cubic CaVO3 (space group Pm-3m), on the lattice of SrVO3 / DFT-PBEsol (remark: doubtful: the k-mesh, or the interpolation on it, may be too coarse) / spin polarization around the Fermi energy: 11.46 % / maximum local spin moment: 0.235 μB
NaAg2LaP2 (space group P-3m1) / vdW-DF2 / ΔHf: -0.7 eV per atom
ordered Hg0.25Cd0.75Se0.5Te0.5 (space group R3m), -3% biaxial strain in the (10-10) plane, other dimensions held / SOGGA / strain energy: 20.67 meV atom⁻¹ / direction-averaged in-plane stress σip (positive for tension): -3.591 GPa
TiNb6Ga (space group Amm2) / SCAN+rVV10 (remark: doubtful: it includes the strain energy of another functional's geometry) / ΔHf: -0.1 eV per atom
YLuAu6 (space group Pmm2), +0.75% uniaxial strain along [001] / r2SCAN-L / D(E) averaged from about 0.2 eV below to about 0.2 eV above EF: 0.327 states/eV per atom
ZrIr7 (space group Fm-3m), -1% uniaxial strain along [110] / GFN1-xTB (tight binding) / volume per atom: 16 Å³ per atom
Au2CuAlTe4 (space group Fmm2) / MS-B86bl / D(E) averaged from about 0.4 eV below to about 0.4 eV above EF: 0.490 states/eV per atom
LaNiO3 (space group R-3c), -1.2% uniaxial strain along [1-100] / SevenNet-0 (machine-learned potential) (remark: doubtful: the cells may differ in a second way, such as a distortion that only some of them made, so their differences needn't come from the stated change) / strain energy: 0.695 meV atom⁻¹ / uniaxial stress (tension positive): 1.544 GPa